Calculated properties

[r²SCAN on HSE06 geometries] zircon (ZrSiO₄), Al–H complex (Al_Si–Hᵢ), charge -1, spin 1/2, about C1 symmetry, nucleus: Zr with 8 O at 2.17 to 2.34 Å and 1 H at 2.49 Å, with the most spin (remark: not checked against measurements; this charge is never the stable one): ⁹¹Zr nuclear quadrupole coupling constant (NQCC) = -52.0 MHz
[r²SCAN on HSE06 geometries] monoclinic ZrO₂, substitutional Au impurity at the Zr site (AuZr), charge -2, spin 1/2, about C1 symmetry, nucleus: Zr with 7 O at 2.00 to 2.28 Å, 3.67 Å from the atom with the most spin (remark: not checked against measurements; the sign means little, as η is near 1): ⁹¹Zr nuclear quadrupole coupling constant (NQCC) = -23.7 MHz
[PBEsol on HSE06 geometries] HfZrO₄ (Pc, no. 7), substitutional Au impurity at the Hf site (AuHf), polar orthorhombic phase, Hf and Zr in alternate (001) planes, charge -2, spin 1/2, about C1 symmetry, nucleus: Zr with 7 O at 2.05 to 2.23 Å, 3.44 Å from the atom with the most spin (remark: not checked against measurements): ⁹¹Zr nuclear quadrupole coupling constant (NQCC) = -20.7 MHz